Calculated properties

Within PBEsol, Si: silicon with 3 Cu added and 1 Si removed, in charge state +1, structure 04a200 is found to have an E − E_initial of -0.55 eV.